DFT results

the aqueous cleavage of the Si-O bond of Si(OSiH3)2F-OSiH3 (a cluster model of SiO2) by OH⁻, 3 further explicit waters, etchant at 1 mol/L, associative path | LC-ωPBE-D3(BJ)/SMD//B3LYP-D4 (remark: this method missed its lab check; no saddle was found, so a constrained structure stands in for it) | Gibbs free energy of the first transition state (Si-O bond formation) relative to the separated reactants at 25 °C: 44.7 kJ mol⁻¹
Si-Br hydrolysis of Si(SiH$_3$)$_3$-Br by H2O (halogen-etched Si cluster model, aqueous), associative reaction in pure water with 4 more waters included explicitly | PBE0-D3(BJ)/SMD//B3LYP-D4 (remark: this method missed its lab check; no saddle was found, so a constrained structure stands in for it) | Gibbs free energy of the first transition state (Si-O bond formation) relative to the separated reactants at 25 °C: 39.7 kJ mol⁻¹
water attack that cleaves the Ge–N bond of the oxidized germanium nitride surface model GeF$_3$-NH$_2$ in an aqueous medium, associative reaction in pure water with 3 more waters included explicitly | LC-ωPBE-D3(BJ)/SMD//B3LYP-D4 (remark: this method missed its lab check; no saddle was found, so a constrained structure stands in for it) | Gibbs free energy of the first transition state (Ge-O bond formation) relative to the separated reactants at 25 °C: 28.9 kJ mol⁻¹
aqueous cleavage of the Si-C bond of SiF3-CH=CH2 (a cluster model of a low-k film, as made or after a plasma) by F⁻, extra explicit waters: 3, etchant: 1 M, mechanism: associative | LC-ωPBE-D3(BJ)/SMD//B3LYP-D4 (remark: this method missed its lab check; no saddle was found, so a constrained structure stands in for it; in ωB97M-V/SMD it lies below a neighboring minimum, so is no barrier from that side) | Gibbs free energy of the first transition state (Si-F bond formation) relative to the separated reactants at 25 °C: 31.7 kJ mol⁻¹
Si-Si bond-breaking attack of HF$_2$⁻(aq) on the SiF$_3$-SiH(SiH$_3$)$_2$ cluster model of silicon, extra explicit waters: 3, etchant: 1 M, mechanism: associative | ωB97M-V/SMD//B3LYP-D4 (remark: this method missed its lab check; in ωB97M-V/SMD it lies below a neighboring minimum, so is no barrier from that side) | free energy of TS1 (Si–F formation with H transfer) relative to the isolated reactants at 25 °C: 20.2 kJ mol⁻¹
the aqueous cleavage of the Ge-N bond of GeF3-NH2 (a cluster model of the oxidised surface of a nitride of Ge) by H2O2 (keeping its O-O bond), 3 further explicit waters, etchant at 1 mol/L, associative path | ωB97M-V/SMD//B3LYP-D4 (remark: this method missed its lab check; no saddle was found, so a constrained structure stands in for it) | Gibbs free energy of the first transition state (Ge-O bond formation) relative to the separated reactants at 25 °C: 32.4 kJ mol⁻¹
the aqueous oxidation of the Ge-Ge bond of Ge(GeH3)(OH)2-GeH3 (a cluster model of germanium) by peracetic acid, 3 further explicit waters, etchant at 1 mol/L, multistep oxidation | r2SCAN-D4/SMD//B3LYP-D4 (remark: this method missed its lab check) | free energy of TS1 (Ge–O formation with H transfer) relative to the isolated reactants at 25 °C: 64.7 kJ mol⁻¹ | Gibbs free energy of the intermediate (adduct) relative to the separated reactants at 25 °C: 26.6 kJ mol⁻¹ | Gibbs energy of the second transition state relative to the separated reactants, 2 Ge-O bonds form, Ge-Ge breaks and O-O breaks, 25 °C: 50.7 kJ mol⁻¹
Si-Si bond-breaking attack of OH⁻(aq) on the SiF$_3$-SiH(SiH$_3$)$_2$ cluster model of silicon, extra explicit waters: 3, etchant: 1 M, mechanism: associative | LC-ωPBE-D3(BJ)/SMD//B3LYP-D4 (remark: this method missed its lab check; no saddle was found, so a constrained structure stands in for it) | free energy of TS1 (Si–O formation with H transfer) relative to the isolated reactants at 25 °C: 35.6 kJ mol⁻¹
aqueous cleavage of the Si-Ge bond of Si(OH)-Ge at a corner of a ten-atom cage cut from silicon and capped with H, as on a (111) face, with Si elsewhere (a cluster model of SiGe) by water, neat H₂O, direct path not via an adduct, 3 added explicit H₂O | ωB97M-V/C-PCM//B3LYP-D4 (remark: this method missed its lab check; in ωB97M-V/SMD it lies below a neighboring minimum, so is no barrier from that side) | Gibbs free energy of the first transition state (Si–O formation, Si–Ge cleavage and H transfer) relative to the separated reactants at 25 °C: 75.1 kJ mol⁻¹
Si-Cl bond cleavage in Si(SiH$_3$)$_3$-Cl (cluster model of halogen-etched Si) by aqueous HF$_2$⁻, extra explicit waters: 2, etchant: 1 M, mechanism: associative | ωB97M-V/SMD//B3LYP-D4 (remark: this method missed its lab check; in ωB97M-V/SMD it lies below a neighboring minimum, so is no barrier from that side) | Gibbs free energy of the first transition state (Si-F bond formation) relative to the separated reactants at 25 °C: 13.5 kJ mol⁻¹
the aqueous cleavage of the Si-Si bond of SiF3-SiH2BH3⁻ (a cluster model of boron-doped silicon) by OH⁻, 3 further explicit waters, etchant at 1 mol/L, associative path | ωB97M-V/C-PCM//B3LYP-D4 (remark: this method missed its lab check; no saddle was found, so a constrained structure stands in for it; continuum solvation is poor at so high a charge) | free energy of TS1 (Si–O formation with H transfer) relative to the isolated reactants at 25 °C: 45.6 kJ mol⁻¹
aqueous Y-O scission with the HF/H$_3$O⁺ pair as the etchant (Y(OH)$_2$(H$_2$O)-OY(OH)$_2$(H$_2$O) cluster for Y$_2$O$_3$), 1 M pre-complexed etchant, +3 explicit H2O, new metal-ligand bond forms first | ωB97M-V/SMD//B3LYP-D4 (remark: this method missed its lab check; includes the metal's uptake of water; the metal may hold too few waters; forms with a further bridge, which can be much lower, were left out) | Gibbs free energy of the first transition state (Y-F bond formation) relative to the separated reactants at 25 °C: -183.8 kJ mol⁻¹ | Gibbs free energy change from the separated reactants to the bond-intact intermediate bearing a new non-water ligand on the metal center at 25 °C: -223.7 kJ mol⁻¹ | free energy of the second transition state (Y–O bond breaking) relative to the isolated reactants at 25 °C: -181.2 kJ mol⁻¹ | product-complex free energy at 25 °C, referenced to the free reactants: -199.5 kJ mol⁻¹
the aqueous cleavage of the B-O bond of BF2-OSi(OH)3 (a cluster model of borosilicate glass) by HF with H3PO4, 3 further explicit waters, etchant at 1 mol/L, its parts already together, associative path | r2SCAN-D4/SMD//B3LYP-D4 (remark: this method missed its lab check; in ωB97M-V/SMD it lies below a neighboring minimum, so is no barrier from that side) | ΔG$_{TS1}$ vs. isolated reactants (B–F bond making plus 2 H transfers, T = 25 °C): 7.6 kJ mol⁻¹ | G$_{rel}$ of the 2nd TS (H transfer, 25 °C, reference: reactants at infinite separation): -39.1 kJ mol⁻¹
Si-Br bond cleavage in Si(SiH$_3$)$_3$-Br (cluster model of halogen-etched Si) by aqueous HF$_2$⁻, extra explicit waters: 3, etchant: 1 M, mechanism: associative | ωB97M-V/SMD//B3LYP-D4 (remark: this method missed its lab check; no saddle was found, so a constrained structure stands in for it) | Gibbs free energy of the first transition state (Si-F bond formation) relative to the separated reactants at 25 °C: 16.5 kJ mol⁻¹ | free energy of the second transition state (Si–Br bond breaking) relative to the isolated reactants at 25 °C: -23.5 kJ mol⁻¹
Si–Si bond-breaking reaction of NH$_4$⁺/F⁻ with SiF$_3$-SiH$_3$, a cluster model for silicon, in water, 3 additional explicit water molecules, 1 M preassociated etchant, associative pathway | LC-ωPBE-D3(BJ)/SMD//B3LYP-D4 (remark: this method missed its lab check; no saddle was found, so a constrained structure stands in for it) | Gibbs free energy of the first transition state (Si-F bond formation) relative to the separated reactants at 25 °C: 30.5 kJ mol⁻¹
reaction in which H$_2$O$_2$ in water oxidizes the gallium–arsenic bond of the GaAs model cluster Ga(OH)$_2$(H$_2$O)-AsH$_2$, stepwise oxidative pathway, 1 M etchant, 3 added explicit waters | LC-ωPBE-D3(BJ)/SMD//B3LYP-D4 (remark: this method missed its lab check; includes the metal's uptake of water; the metal may hold too few waters) | Gibbs energy of the first transition state relative to the separated reactants (Ga-O forms, Ga-O breaks and 3 H transfers, 25 °C): 38.2 kJ/mol | Gibbs free energy change from the separated reactants to the bond-intact intermediate bearing a new non-water ligand on the metal center at 25 °C: 5.2 kJ mol⁻¹ | Gibbs energy of the second transition state relative to the separated reactants (Ga-O forms, As-O forms, Ga-As breaks and O-O breaks, 25 °C): 140.7 kJ/mol
Si–O bond cleavage in SiH$_2$(GeH$_3$)-OH (a cluster model of SiGe) by HF in aqueous solution, extra explicit waters: 3, etchant: 1 M, mechanism: associative | LC-ωPBE-D3(BJ)/SMD//B3LYP-D4 (remark: this method missed its lab check; in ωB97M-V/SMD it lies below a neighboring minimum, so is no barrier from that side) | ΔG$_{TS1}$ vs. isolated reactants (Si–F bond making plus 2 H transfers, T = 25 °C): 53.4 kJ mol⁻¹ | TS2 free energy vs. free reactants (2 H transfers, 25 °C): 48.9 kJ mol⁻¹
the aqueous cleavage of the Si-O bond of Si(CH3)2(OH)-OSi(OH)3 (a cluster model of a low-k organosilicate) by H2PO4⁻, 3 further explicit waters, etchant at 1 mol/L, associative path | PBE0-D3(BJ)/SMD//B3LYP-D4 (remark: this method missed its lab check; in ωB97M-V/SMD it lies below a neighboring minimum, so is no barrier from that side) | free energy of TS1 (Si–O formation with H transfer) relative to the isolated reactants at 25 °C: 78.3 kJ mol⁻¹
cleavage of the Sc–O bond by H$_2$O$_2$ (O–O bond retained) in water for the ScCl$_2$(H$_2$O)-OSc(OH)$_2$(H$_2$O) cluster model of Sc$_2$O$_3$, 3 added explicit waters, c(etchant) = 1 mol/L, via initial addition of the new group to the metal | r2SCAN-D4/SMD//B3LYP-D4 (remark: this method missed its lab check; in ωB97M-V/SMD it lies below a neighboring minimum, so is no barrier from that side; includes the metal's uptake of water; the metal may hold too few waters; forms with a further bridge, which can be much lower, were left out) | Gibbs free energy of the first transition state (Sc-O bond formation) relative to the separated reactants at 25 °C: -80.0 kJ mol⁻¹ | G$_{rel}$ of the 2nd TS (H transfer, 25 °C, reference: reactants at infinite separation): -106.9 kJ mol⁻¹
aqueous cleavage of the Si-As bond of SiF3-AsH2 (a cluster model of arsenic-doped silicon) by water, associative reaction in pure water with 3 more waters included explicitly | ωB97M-V/SMD//B3LYP-D4 (remark: this method missed its lab check; in ωB97M-V/SMD it lies below a neighboring minimum, so is no barrier from that side) | Gibbs free energy of the first transition state (Si-O bond formation) relative to the separated reactants at 25 °C: 28.5 kJ mol⁻¹ | G$_{rel}$ of the 2nd TS (H transfer, 25 °C, reference: reactants at infinite separation): 18.4 kJ mol⁻¹
reaction in which H$_2$O$_2$ in water oxidizes the gallium–nitrogen bond of the GaN model cluster Ga(OH)$_2$(H$_2$O)-NH$_2$, stepwise oxidative pathway, 1 M etchant, 3 added explicit waters | r2SCAN-D4/SMD//B3LYP-D4 (remark: this method missed its lab check; includes the metal's uptake of water; the metal may hold too few waters) | ΔG$_{TS1}$ vs. isolated reactants (Ga–O bond making plus 2 H transfers, T = 25 °C): 32.2 kJ mol⁻¹
Ge-H bond cleavage of cluster GeH$_2$(SiH$_3$)-H (SiGe model) by OH⁻(aq) with N(CH$_3$)$_4$⁺(aq), 3 additional explicit water molecules, 1 M preassociated etchant, direct pathway without adduct formation | PBE0-D3(BJ)/SMD//B3LYP-D4 (remark: this method missed its lab check; no saddle was found, so a constrained structure stands in for it) | G$_{rel}$ of the first TS (Ge-O forming, Ge-H breaking) at 25 °C, referenced to the free reactants: 118.7 kJ mol⁻¹
H$_3$PO$_4$-aided Si-O hydrolysis step in aqueous etching of Hf silicate (cluster model Si(OH)$_3$-OHf(OH)$_3$), extra explicit waters: 3, etchant: 1 M, mechanism: associative | ωB97M-V/SMD//B3LYP-D4 (remark: this method missed its lab check; in ωB97M-V/SMD it lies below a neighboring minimum, so is no barrier from that side; includes the metal's uptake of water; the metal may hold too few waters; forms with a further bridge, which can be much lower, were left out) | ΔG$_{TS1}$ vs. isolated reactants (Si–O bond making plus 2 H transfers, T = 25 °C): -1.1 kJ mol⁻¹ | free energy of the second transition state (Si–O bond breaking) relative to the isolated reactants at 25 °C: -5.9 kJ mol⁻¹
Ga–As bond cleavage in GaCl$_2$(H$_2$O)-AsH$_2$ (a cluster model of GaAs) by HBr in aqueous solution, 1 M pre-complexed etchant, +3 explicit H2O, new metal-ligand bond forms first | r2SCAN-D4/SMD//B3LYP-D4 (remark: this method missed its lab check; includes the metal's uptake of water; the metal may hold too few waters) | Gibbs free energy of the first transition state (Ga–Br formation, Ga–O cleavage and H transfer) relative to the separated reactants at 25 °C: 39.3 kJ mol⁻¹ | ΔG of the first intermediate (bond unbroken, new non-aqua ligand on the metal) vs. separated reactants at 25 °C: -7.9 kJ mol⁻¹ | G$_{rel}$ of the 2nd TS (H transfer, 25 °C, reference: reactants at infinite separation): 28.9 kJ mol⁻¹
the aqueous cleavage of the B-O bond of B(OH)F-OSi(OH)3 (a cluster model of borosilicate glass) by H2PO4⁻, 3 further explicit waters, etchant at 1 mol/L, associative path | LC-ωPBE-D3(BJ)/SMD//B3LYP-D4 (remark: this method missed its lab check; no saddle was found, so a constrained structure stands in for it) | Gibbs free energy of the first transition state (B-O bond formation) relative to the separated reactants at 25 °C: 12.4 kJ mol⁻¹
Ge-Sn bond breaking by F⁻(aq) in GeSn modeled as a GeH$_2$(OH)-SnH$_3$ cluster, direct mechanism with no adduct intermediate, 3 additional explicit waters, etchant concentration 1 mol/L | ωB97M-V/SMD//B3LYP-D4 (remark: this method missed its lab check) | Gibbs energy of the first transition state relative to the separated reactants (Ge-F forms, Ge-O forms and Ge-Sn breaks, 25 °C): 108.6 kJ/mol | G$_{rel}$ of the 2nd TS (H transfer, 25 °C, reference: reactants at infinite separation): 122.7 kJ mol⁻¹
aluminum silicate model compound Si(OH)$_3$-OAl(OH)$_2$(H$_2$O) undergoing Si–O cleavage by HF in aqueous medium, extra explicit waters: 3, etchant: 1 M, mechanism: associative | PBE0-D3(BJ)/SMD//B3LYP-D4 (remark: this method missed its lab check; includes the metal's uptake of water; the metal may hold too few waters; forms with a further bridge, which can be much lower, were left out) | Gibbs free energy of the first transition state (Si-F bond formation) relative to the separated reactants at 25 °C: 28.4 kJ mol⁻¹ | Gibbs free energy of the first intermediate (adduct) relative to the separated reactants at 25 °C: 22.5 kJ mol⁻¹
OH⁻-mediated Si–Si scission of SiF$_3$-Si(GeH$_3$)$_3$ (a cluster representing SiGe) in aqueous medium, extra explicit waters: 3, etchant: 1 M, mechanism: associative | r2SCAN-D4/SMD//B3LYP-D4 (remark: this method missed its lab check) | ΔG$_{TS1}$ vs. isolated reactants (Si–O bond making plus 2 H transfers, T = 25 °C): 34.3 kJ mol⁻¹ | Gibbs free energy of the first intermediate (adduct) relative to the separated reactants at 25 °C: -66.5 kJ mol⁻¹ | ΔG$_{TS2}$ relative to the free reactants (Si-O bond forming, T = 25 °C): -29.8 kJ mol⁻¹ | free energy of intermediate 2 (an adduct) with respect to the isolated reactants at 25 °C: -32.6 kJ mol⁻¹ | ΔG(TS3) vs. separated reactants, Si–Si bond breaking, T = 25 °C: -14.5 kJ mol⁻¹ | free-energy change for forming the third intermediate (cleaved bond, new group at the reaction centre) from the separated reactants at 25 °C: -43.9 kJ mol⁻¹
the aqueous cleavage of the Sn-O bond of Sn(CH3)(OH)2-OSn(OH)2CH3 (a cluster model of a tin-oxo resist) by H2PO4⁻, 3 further explicit waters, etchant at 1 mol/L, a path on which the metal first binds the new group | LC-ωPBE-D3(BJ)/SMD//B3LYP-D4 (remark: this method missed its lab check; includes the metal's uptake of water; the metal may hold too few waters; forms with a further bridge, which can be much lower, were left out) | Gibbs free energy of the first transition state (Sn-O bond formation) relative to the separated reactants at 25 °C: -8.8 kJ mol⁻¹ | relative Gibbs energy ΔG of INT2 (bond uncleaved, incoming non-water group bound to the metal, 25 °C, separated reactants as zero): -44.1 kJ mol⁻¹ | product-complex free energy at 25 °C, referenced to the free reactants: -23.7 kJ mol⁻¹
the aqueous oxidation of the Si-C bond of Si(OH)2F-CH3 (a cluster model of a low-k organosilicate) by H2O2, 3 further explicit waters, etchant at 1 mol/L, multistep oxidation | ωB97M-V/SMD//B3LYP-D4 (remark: this method missed its lab check; in ωB97M-V/SMD it lies below a neighboring minimum, so is no barrier from that side) | free energy of TS1 (Si–O formation with H transfer) relative to the isolated reactants at 25 °C: 62.8 kJ mol⁻¹
Y–O cleavage reaction Y(OH)$_2$(H$_2$O)–OSi(OH)$_3$ + H$_2$O$_2$ in water (yttrium silicate cluster model, O–O bond unbroken), 3 added explicit waters, c(etchant) = 1 mol/L, via initial addition of the new group to the metal | ωB97M-V/SMD//B3LYP-D4 (remark: this method missed its lab check; includes the metal's uptake of water; the metal may hold too few waters; forms with a further bridge, which can be much lower, were left out) | free energy of TS1 (Y–O formation with H transfer) relative to the isolated reactants at 25 °C: -35.3 kJ mol⁻¹ | Gibbs free energy change from the separated reactants to the bond-intact intermediate bearing a new non-water ligand on the metal center at 25 °C: -61.0 kJ mol⁻¹ | free energy of the second transition state (Y–O bond breaking) relative to the isolated reactants at 25 °C: -26.1 kJ mol⁻¹ | product-complex free energy at 25 °C, referenced to the free reactants: -37.9 kJ mol⁻¹
breaking of the Si-N bond by OH⁻(aq) in SiN_x modeled as the cluster SiF$_3$-N(SiH$_3$)$_2$, 1 extra explicit H2O, 1 M etchant, associative mechanism | ωB97M-V/SMD//B3LYP-D4 (remark: this method missed its lab check; no saddle was found, so a constrained structure stands in for it; with so few waters the separated reactants lie too high, so the etchant seems too reactive) | free energy of TS1 (Si–O formation with H transfer) relative to the isolated reactants at 25 °C: 28.4 kJ mol⁻¹